We ran SOGGA11 on P substituting for C (site 2 of 3) in Sn2Ge7C3 (Cm) (1 in 9) and found that its density of states within about 0.4 eV of the Fermi level is 0.134 states/eV per atom.

We ran vdW-DF-cx on CsRbCd₈P₄Bi₂ (C2/m, monoclinic) (remark: doubtful: it includes the strain energy of another functional's geometry) and found that its formation energy is -0.13 eV per atom.

When Pt₁₂Si₃Ge (P4̄2m, tetragonal) is calculated with DFT (r2SCAN), the formation energy is -0.45 eV per atom.

When the (110) surface of ZrRuFeSn (F-43m) (6.7 Å film) is calculated with hybrid DFT (HSE06) (remark: doubtful), the net magnetic moment is 0.49 μB per atom.

We ran PET-MAD-S 1.6 (machine-learned potential) on Li substituting for Au (site 1 of 2) in Au3Ag (I4/mmm) (1 in 24) and found that its substitution energy is -1.21 eV.

We ran r2SCAN+SOC on a (101)-oriented surface of Ca₅Au₄Ge (P4/mmm, tetragonal) (10.4 Å thick film) and found that its work function is 3.33 eV.

We ran r2SCAN+SOC on Ag substituting for Mg in MgScPt (P31m) (1 in 9) (remark: doubtful: it includes the strain energy of another functional's geometry) and found that its substitution energy is 0.59 eV.

When a (100)-oriented surface of UCuAs₂ (P4/nmm, tetragonal) (5.9 Å thick film) is calculated with DFT (LDA), the work function is 4.09 eV.

We ran DFT (PBEsol) on a (001)-oriented surface of BaNiSi (Cmce, orthorhombic) (7.5 Å thick film) and found that its density of states within about 0.2 eV of the Fermi level is 0.849 states/eV per atom.

We ran DFT (r2SCAN) on a (101̄1)-oriented surface of RuIr₄ (R3̄m, rhombohedral) (9.3 Å thick film) and found that its mean distance to the nearest neighbour is 2.618 Å, its distance between the film's outermost nuclei is 8.531 Å and its shortest distance between two atoms is 2.585 Å.

When a (100)-oriented surface of WCo₂Ni (I4̄m2, tetragonal) (7.1 Å thick film) is calculated with DFT (r2SCAN), the mean distance to the nearest neighbour is 2.481 Å, the distance between the film's outermost nuclei is 5.639 Å and the shortest distance between two atoms is 2.453 Å.

We ran hybrid DFT (HSE06) on GeSi₂ (P2/m, monoclinic) and found that its computed widest gap near the Fermi level is 1.119 eV and its computed gap between filled and empty levels is 1.119 eV.

When a neutral Vac_Sr center (12-fold site) in Sr₃P₂ (P3̄m1, trigonal) (P-rich case, periodic cell with 30 atoms) is calculated with SevenNet-l3i5 (machine-learned potential), the formation energy is -0.37 eV.

When Zn4SSeTe2 (P-4m2) is calculated with DFT (r2SCAN), the lattice constant a is 4.127 Å, the lattice constant c is 11.59 Å, the density is 5.280 g/cm³, the mean distance to the nearest neighbour is 2.483 Å and the mean distance from Zn to its 4 nearest neighbours is 2.525 Å.

When an ultrathin sheet of Ga₂Te₅ (Cmc2₁, orthorhombic) (2 monolayers) is calculated with r2SCAN+D3(BJ) (remark: doubtful), the electron affinity is 4.01 eV.

When a (001)-oriented surface of ZrPdIn₂ (Cmcm, orthorhombic) (10.4 Å thick film) is calculated with r2SCAN+SOC, the work function is 4.16 eV.